First-principles data

Calculations on ZnNiPdF$_6$ (P-31c, trigonal) with r2SCAN+U yield an average electron effective mass of 3.00 mₑ.
Calculations on Ba$_2$PoI$_2$ (P-3m1, trigonal) with r2SCAN+rVV10 yield an average electron effective mass of 0.50 mₑ.
Calculations on C$_{11}$H$_{11}$N$_3$O$_7$ (P-1, triclinic) with r2SCAN+rVV10 yield an average electron effective mass of 2.70 mₑ.
Calculations on Sr$_2$Co$_3$O$_8$ (P-1, triclinic) with r2SCAN+U yield an average electron effective mass of 28.00 mₑ.
Calculations on PmTiSbO6 (P-31c) with r2SCAN yield an average electron effective mass of 1.60 mₑ.
Calculations on Sr2SnTe2S2 (P21/m) with r2SCAN+rVV10 yield an average electron effective mass of 0.28 mₑ.
Calculations on ordered MoSe$_{1.5}$S$_{0.5}$ (P3m1, trigonal) with r2SCAN+rVV10 yield an average electron effective mass of 0.75 mₑ.
Calculations on Fe4Te3S (P4mm) with r2SCAN+rVV10 yield an average electron effective mass of 3.20 mₑ.
Calculations on C6H4Cl2CoN2 (Pnma) with r2SCAN+rVV10 yield an average electron effective mass of 21.00 mₑ.
With r2SCAN, we obtain for LiSiBO$_4$ (I-4, tetragonal) an average electron effective mass of 0.58 mₑ.
Calculations on LuOI (lutetium oxyiodide) (P4/nmm, tetragonal) with r2SCAN+rVV10 yield an average electron effective mass of 2.00 mₑ.
Calculations on CaSn$_2$S$_5$ (P-1, triclinic) with r2SCAN+rVV10 yield an average electron effective mass of 0.35 mₑ.